Simulation summary

With rev-vdW-DF2//PBE0-D3(BJ), we obtain for the gas-phase reaction CH3NHCCH → CH3NCCH + H (remark: not checked against measurements) a reaction enthalpy at 298 K of 329.7 kJ/mol.

With LC-ωPBE-D3(BJ)/SMD//B3LYP-D4, we obtain for aqueous-phase OH⁻ attack cleaving the Si–O linkage of a Si(OH)<sub>3</sub>-OAs(OH)<sub>2</sub> cluster representing arsenic-doped oxide (3 additional explicit water molecules, 1 M etchant, associative mechanism) (remark: this method missed its lab check) a Gibbs energy of the reactant complex relative to the separated reactants (25 °C) of -12.5 kJ/mol, a Gibbs energy of the first transition state relative to the separated reactants (Si-O forms and H transfer, 25 °C) of 26.1 kJ/mol, a Gibbs energy of the intermediate relative to the separated reactants (adduct, 25 °C) of 11.6 kJ/mol, a Gibbs energy of the second transition state relative to the separated reactants (Si-O breaks, 25 °C) of 25.4 kJ/mol and a Gibbs energy of the product complex relative to the separated reactants (25 °C) of -4.3 kJ/mol.

With binary-encounter-Bethe (BEB) theory on Hartree-Fock orbitals with an ωB97M-V threshold, we obtain for gaseous W(C2H4)(CO)4 (name: tetracarbonyl(ethylene)tungsten) (remark: not checked against measurements; Hartree-Fock's electronic state may differ from DFT's) a peak total electron-impact ionization cross section of 20.4 Å² and an electron energy at the peak of the ionization cross section of 84 eV.

Calculations on the hydrogen interstitial (H<sub>i</sub>) in hexagonal La<sub>2</sub>O<sub>3</sub> (minimum-energy configuration at every charge state) with r2SCAN (remark: not checked against measurements) yield a transition level above valence band (+1/-1) of 2.55 eV, a pressure coefficient of the transition level's height above the valence band (+1/-1) of -10 meV/GPa and a pressure coefficient of the transition level's depth below the conduction band (+1/-1) of 12 meV/GPa.